Simulation summary

| compound | space group | case | theory | remark | result |
|---|---|---|---|---|---|
| NaNiO2 | Pmmn | (1 0 0) slab, 11.2 Å thick film | CHGNet 0.3.0 (machine-learned potential) | - | surface formation energy 1.16 J m-2 |
| TiTaCN | R3m | - | LAK | - | electronic DOS in a window of about ±0.4 eV centered on the Fermi energy 0.316 states/eV per atom |
| NbO8V2W | Cm | fluorine on the oxygen site (site 4 of 8), 1 in every 24 substituted | r2SCAN+rVV10 | - | electronic DOS in a window of about ±0.4 eV centered on the Fermi energy 0.259 states/eV per atom; spin polarization around the Fermi energy 87.78 %; total spin magnetic moment of the cell 15.99 μB; largest single-site spin moment (m_max) 1.914 μB |
| NPtScTi2 | I4/mcm | (1 0 0) slab, 5.7 Å thick film | HISS | - | computed electronic band gap 0.00 eV |
| BaIn6Mg2Sr | C222 | - | hybrid DFT (HSE06) | - | formation enthalpy -0.41 eV per atom |
| Ag2Cr2S6Si | C2/m | - | WC | not the ground state | largest single-site spin moment (m_max) 2.825 μB |
| Sc4RuZn | P4/mmm | - | DFT (r2SCAN) | - | cell length a 3.267 angstrom; unit cell dimension c 11.47 angstrom; mass density 4.697 g cm⁻³; average nearest-neighbour interatomic distance 2.802 angstrom; average distance from Zn to its 8 nearest neighbors 2.845 angstrom |
| GeO4Si | Cmmm | (0 1 0) slab, 15.3 Å thick film | DFT (r2SCAN) | - | electron affinity 4.92 eV |
| Ag2CuMg | I-4m2 | - | EAM (force field) | - | minimum optical phonon frequency ω_min at the Γ point (imaginary modes negative) 114.4 cm^-1 |
| Sn2InSbTe5 | Cmc21 | sheet, 1 layer | vdW-DF-C09 | doubtful: it includes the strain energy of another functional's geometry | formation enthalpy -0.09 eV per atom |
| Ge2PtZr6 | P31m | neutral platinum interstitial, supercell of 27 atoms | optB88-vdW | - | electronic DOS in a window of about ±0.4 eV centered on the Fermi energy 0.897 states/eV per atom |
| PdTe5 | P2/m | (100) surface, 10.2 Å film | r2SCAN+SOC | - | electronic DOS in a window of about ±0.2 eV centered on the Fermi energy 0.524 states/eV per atom |
| Ag8Al | I4/mmm | (1 0 0) slab, 12.8 Å thick film | HISS | - | computed electronic band gap 0.00 eV |
| Ti3MoNi2 | P4/mmm | (110) surface, 6.6 Å film | DFT (r2SCAN) | - | electronic DOS in a window of about ±0.2 eV centered on the Fermi energy 1.137 states/eV per atom |
| Pb8S3Se3Sn2Te4 | Amm2 | - | DFT (r2SCAN) | - | average distance from S to its 6 nearest neighbors 3.090 angstrom |
| In2ScY2 | P4/mbm | (1 0 0) slab, 3.9 Å thick film | hybrid DFT (HSE06) | doubtful: it includes the strain energy of another functional's geometry | surface formation energy 1.38 J m-2 |
| Sc8C4N | R-3m | - | DFT (PBEsol) | - | formation enthalpy -0.72 eV per atom |
| Au2CoCuSn4 | P3m1 | (11-20) slab, 8.2 Å thick film | DFT (r2SCAN) | - | average nearest-neighbour interatomic distance 2.601 angstrom; separation of the film's two opposite outermost atomic planes 6.554 angstrom; minimum interatomic distance 2.478 angstrom |
| Fe2Co8Ni5Pd | Cm | - | DFT (r2SCAN) | - | net magnetic moment μ 1.51 μB/atom |
| CaCu2Ge | P63/mmc | (10-10) surface, 7.1 Å film | DFT (r2SCAN) | - | average nearest-neighbour interatomic distance 2.521 angstrom; separation of the film's two opposite outermost atomic planes 5.556 angstrom; minimum interatomic distance 2.346 angstrom |
| Al6Fe5Ni | Cmmm | (0 1 0) slab, 6.0 Å thick film | DFT (r2SCAN) | doubtful | vacuum work function 4.77 eV |
| Cs4SeTe5 | Cm | - | HSE06@PBE | - | computed electronic band gap 1.09 eV |
| Co3PtRh | - | (11-20) thin film, approx. thickness 8 Å, Ir instead of the outermost Rh | hybrid DFT (HSE06) | - | computed electronic band gap 0.00 eV |
| A15 AuNb3 | - | iridium on the niobium site, 1 in every 24 substituted | hybrid DFT (HSE06) | doubtful: it includes the strain energy of another functional's geometry | energy of substitution -0.92 eV |
| H6MnNaRb2 | P-3m1 | neutral manganese vacancy, supercell of 60 atoms | HISS | doubtful | computed largest E_g near the Fermi energy 2.351 eV |
| B2F8Mg | C2/m | neutral boron vacancy, 33-atom supercell, referenced to the pure elements | HSE06+D3(BJ) | doubtful: it includes the strain energy of another functional's geometry | defect formation enthalpy ΔH_f 14.22 eV |
| BrCl3FrK2Rb | Pm | - | DFT (PBEsol) | - | transverse elastic wave velocity in the polycrystal 1.540 km/s; θ_D from elastic constants 154.8 K |
| GaIn3V | R-3m | - | DFT (r2SCAN) | - | formation enthalpy -0.03 eV per atom |
| BrCoSe | P-1 | - | DFT (r2SCAN) | - | computed largest E_g near the Fermi energy 0.973 eV; computed E_LUMO − E_HOMO 0.973 eV |
| Ag2PdY3 | P-3m1 | (11-20) slab, 5.0 Å thick film | r2SCAN+SOC | - | vacuum work function 3.13 eV |
| purple plague (Al2Au) | Fm-3m | tantalum on the aluminum site, 1 in every 32 substituted | DFT (LDA) | doubtful | electronic DOS in a window of about ±0.4 eV centered on the Fermi energy 0.342 states/eV per atom |
| CuF12V2 | - | oxygen on the fluorine site (site 6 of 6) in a sheet, 2.08% O-doped | hybrid DFT (HSE06) | doubtful | electron affinity 7.75 eV |